Within TM, Rh$_{3}$W (space group Pmmn) is found to have a D(E) averaged from about 0.2 eV below to about 0.2 eV above E$_{F}$ of 0.828 states/eV per atom.
Within DFT-HSE06, the (001) surface of ZnInGa (space group C2/m) (17.9 Å film) is found to have a D(E) averaged from about 0.2 eV below to about 0.2 eV above E$_{F}$ of 0.342 states/eV per atom.
The (100) surface of Au$_{3}$Sn$_{4}$ (space group C2/m) (t$_{film}$ = 7.5 Å) was studied in DFT-PBEsol, where its D(E) averaged from about 0.2 eV below to about 0.2 eV above E$_{F}$ equals 0.513 states/eV per atom.
The (101) surface of Nb$_{5}$Te$_{4}$ (space group I4/m) (t$_{film}$ = 3.4 Å) was studied in SOGGA, where its D(E) averaged from about 0.2 eV below to about 0.2 eV above E$_{F}$ equals 0.590 states/eV per atom.
Within DFT-PBEsol, the (001) surface of AgAl (space group Pmmn) (t$_{film}$ = 18.9 Å) (remark: doubtful) is found to have a D(E) averaged from about 0.2 eV below to about 0.2 eV above E$_{F}$ of 0.364 states/eV per atom.
A (110) film of Mg4AgIn5 (about 9 Å thick, with Sn for the outermost In) was studied in DFT-r2SCAN, where its D(E) averaged from about 0.2 eV below to about 0.2 eV above E$_{F}$ equals 0.351 states/eV per atom.
Within DFT-HSE06, CFe$_{2}$Ge$_{2}$LaY (space group Cm) is found to have a D(E) averaged from about 0.2 eV below to about 0.2 eV above E$_{F}$ of 0.324 states/eV per atom.
The (10-10) surface of AlAs$_{2}$Zr$_{6}$ (space group P-62m) (t$_{film}$ = 19.0 Å) was studied in r²SCAN+D3(BJ), where its D(E) averaged from about 0.2 eV below to about 0.2 eV above E$_{F}$ equals 0.693 states/eV per atom.
Within optB86b-vdW, AlCr$_{5}$ (space group Cmmm) (remark: doubtful) is found to have a D(E) averaged from about 0.2 eV below to about 0.2 eV above E$_{F}$ of 0.570 states/eV per atom, a degree of spin polarisation around E$_{F}$ of 13.64 % and a max. atomic spin moment m$_{s}$ of 1.597 Bohr magnetons.
The (110) surface of ScW (space group P4/nmm) (t$_{film}$ = 9.1 Å) was studied in DFT-PBEsol, where its D(E) averaged from about 0.2 eV below to about 0.2 eV above E$_{F}$ equals 1.154 states/eV per atom.
Within DFT-r2SCAN, the (110) surface of AuIn$_{2}$Pd (space group P4/mmm) (t$_{film}$ = 7.0 Å) (remark: doubtful: the k-mesh, or the interpolation on it, may be too coarse) is found to have a D(E) averaged from about 0.2 eV below to about 0.2 eV above E$_{F}$ of 0.363 states/eV per atom.
Within DFT-HSE06, MgPt5Pd2 (space group I4/mmm) is found to have a D(E) averaged from about 0.2 eV below to about 0.2 eV above E$_{F}$ of 0.683 states/eV per atom.
Within DFT (LDA), the (10-10) surface of AlMg$_{3}$Y$_{3}$Zn$_{2}$ (space group P-62m) (t$_{film}$ = 6.6 Å) is found to have a D(E) averaged from about 0.2 eV below to about 0.2 eV above E$_{F}$ of 1.027 states/eV per atom.
Within DFT-HSE06, the (100) surface of Ca2Cu3O5 (space group Cmmm) (7.7 Å film) is found to have a D(E) averaged from about 0.2 eV below to about 0.2 eV above E$_{F}$ of 0.303 states/eV per atom.
The (110) surface of AgBa$_{4}$Ca (space group P4/mmm) (t$_{film}$ = 5.8 Å) was studied in HISS, where its D(E) averaged from about 0.2 eV below to about 0.2 eV above E$_{F}$ equals 1.138 states/eV per atom.
Within HISS+SOC, the (110) surface of HfPtNiIn (space group F-43m) (6.8 Å film) is found to have a D(E) averaged from about 0.2 eV below to about 0.2 eV above E$_{F}$ of 0.357 states/eV per atom.